Computed values

Ba2ZnUO6 (Fm-3m) by LMBJ -> calculated band gap Eg 1.8 eV
Cu2AgRh (Pmm2, No. 25) by HSE06 -> calculated band gap Eg 0.0 eV
Nb3TiS8 (P-3m1, No. 164) by TPSS -> calculated band gap Eg 0.0 eV
C16H16N2S4 (P-1) by r2SCAN+D3(BJ) -> calculated band gap Eg 2.0 eV
rhombohedral Bi (R-3m), +1.5% uniaxial strain along [11-20] by HSE06 -> calculated band gap Eg 0.0 eV [experiment: unstrained Bi (R-3m): smallest direct gap 0.01 eV (semimetal, gap at L point, approximate)]
Ta5Al (C2/m), at 9 GPa by AM05 -> calculated band gap Eg 0.0 eV
Ag2CdSiO4 (I-4) by HSE12s -> calculated band gap Eg 1.5 eV
C6H8O4 (P1, No. 1) by HSE06+D3 -> calculated band gap Eg 4.7 eV
Tl4S5Te (I4/m) by PBEsol -> calculated band gap Eg 0.0 eV
CdI2-type SiS2, under 2 GPa pressure by M06-2X -> calculated band gap Eg 4.4 eV
In2VZr3C2 (P3m1, No. 156) by vdW-DF3-opt1 -> calculated band gap Eg 0.0 eV
CrGa2TeO8 (Cmmm, No. 65) by TM -> calculated band gap Eg 0.3 eV